Simulation summary

[r²SCAN+rVV10] self-standing CeO2(110) film of 8 cationic layers derived from the bulk Fm-3m fluorite structure, 6 H2O adsorbed on each surface per 42 Å² cell (remark: not checked against measurements): mean Bader charge of H2O bound to no cations (at the surface) = -0.01 e, mean bond length of H2O bound to 1 cation (at the surface) = 2.53 Å, mean Bader charge of H2O bound to 1 cation (at the surface) = -0.02 e
[r²SCAN+rVV10] C2/m β-Ga2O3 as a free-standing (010) film of 10 cation layers, Miller indices referred to a 12.2 × 3.0 × 5.8 Å cell, 7 H2O adsorbed per 69 Å² surface cell on each side (remark: not checked against measurements): mean Bader charge of H2O bound to no cations (at the surface) = 0.00 e, mean bond length of H2O bound to 1 cation (at the surface) = 2.08 Å, mean Bader charge of H2O bound to 1 cation (at the surface) = 0.03 e
[r²SCAN+rVV10] unsupported (010) nanosheet comprising 6 cationic layers of orthorhombic Pca21-Hf0.5Zr0.5O2, [001] polar axis, Hf and Zr on alternating atomic planes, H2O adsorbed on both surfaces at 4 per 27 Å² each (remark: not checked against measurements): mean Bader charge of H2O bound to no cations (at the surface) = 0.00 e
[r²SCAN+rVV10] unsupported 6-cation-layer slab model of the rutile (P42/mnm) GeO2 (101) surface, 2×1 lateral supercell (A = 46 Å²), top and bottom surfaces each carrying 5 H2O (remark: not checked against measurements): mean Bader charge of H2O bound to no cations (at the surface) = 0.01 e
[r²SCAN+rVV10] unsupported 10-cation-layer slab model of the rutile (P42/mnm) TiO2 (001) surface, 2×2 lateral supercell (A = 84 Å²), top and bottom surfaces each carrying 12 H2O (remark: not checked against measurements; some molecules are loosely bound and turn easily; sensitive to the arrangement of H): mean Bader charge of H2O bound to no cations (at the face with the lower vacuum level) = 0.01 e, mean bond length of H2O bound to 1 cation (at the face with the lower vacuum level) = 2.20 Å, mean Bader charge of H2O bound to 1 cation (at the face with the lower vacuum level) = 0.01 e
[r²SCAN+rVV10] vacuum-separated ZrO2 (010) slab containing 6 cation planes and constructed from the antipolar orthorhombic structure (space group Pbca), Miller indices referred to a 10.1 × 5.3 × 5.1 Å cell, 5 H2O adsorbed per 51 Å² surface cell on each side (remark: not checked against measurements): mean Bader charge of H2O bound to no cations (at the surface) = -0.01 e
[r²SCAN+rVV10] unsupported (100) nanosheet comprising 6 cationic layers of orthorhombic Pca21-HfO2, top and bottom surfaces each with 3 adsorbed H2O per 25 Å² cell, polar direction c (remark: not checked against measurements; some molecules are loosely bound and turn easily; sensitive to the arrangement of H): mean Bader charge of H2O bound to no cations (at the face with the higher vacuum level) = -0.02 e